Computed values

| crystal | symmetry | system | theory | remark | result |
|---|---|---|---|---|---|
| orthorhombic PbTa₂ | Cmcm, no. 63 | - | DFT-PBEsol | - | atomic volume 19.3 Å³/atom |
| cubic CaGaTiZn | F-43m, no. 216 | on the lattice of CaScZnGa | SCAN+rVV10 | - | density of states within about 0.2 eV of the Fermi energy 0.740 states/eV per atom; mean Fermi speed 2.727 10⁵ m/s; near-EF spin polarization 52.14 %; maximum spin magnetic moment on a single atom 1.061 μB |
| Ba2PtSe | R-3m | - | DFT-PBEsol | - | minimum optical phonon frequency ω_min at the Γ point (imaginary modes negative) 61.95 1/cm; direction-averaged optical dielectric constant 7.941; orientation-averaged phonon thermal conductivity at 300 K 2.427 W m⁻¹ K⁻¹; κL perpendicular to c at 300 K 2.469 W m⁻¹ K⁻¹; lattice thermal conductivity κL along c at 300 K 2.343 W m⁻¹ K⁻¹; directionally averaged lattice thermal conductivity at 300 K without isotope scattering 2.440 W m⁻¹ K⁻¹ |
| triclinic AgCuSSiTe₃Zn | P1, no. 1 | +1.6% biaxial strain in the (001) plane | DFT (LDA) | doubtful: the gap is so narrow that the bands may be crossed or inverted | computed band gap Eg 0.09 eV |
| hexagonal BaY | P6₃/mmc, no. 194 | - | MS-B86bl | - | atomic volume 43.4 Å³/atom |
| D022 VNi3 | I4/mmm | +1.5% biaxial strain in the (001) plane, other dimensions held | DFT-r2SCAN | - | density of states within about 0.2 eV of the Fermi energy 0.628 states/eV per atom; mean Fermi speed 2.833 10⁵ m/s; ΔE vs. the undeformed cell 7.813 meV per atom; mean in-plane normal stress in the tension-positive convention 7.402 GPa |
| HgZnS2 | P3m1 | - | DFT (LDA) | - | C13 54.04 GPa; C33 142.1 GPa; C44 21.05 GPa; VRH Poisson's ratio 0.354; longitudinal acoustic velocity (polycrystalline average) 4.038 km s⁻¹; polycrystalline transverse sound velocity 1.922 km s⁻¹ |
| tetragonal GaLiPbZn₂ | I-4m2, no. 119 | - | DFT (LDA) | - | density of states within about 0.2 eV of the Fermi energy 0.351 states/eV per atom |
| orthorhombic Hf₃Ir₆Mg₂Mn | Immm, no. 71 | - | DFT-r2SCAN | - | formation energy -0.87 eV/atom |
| CsYSeTe | R3m | - | DFT-HSE06 | - | computed band gap Eg 2.27 eV |
| orthorhombic ordered ZrTe₀.₅Se₀.₅ | Imma, no. 74 | - | optB88-vdW | - | atomic volume 24.9 Å³/atom |
| tetragonal AsNi₆Si | P4/mmm, no. 123 | - | DFT-PBEsol | - | atomic volume 10.7 Å³/atom |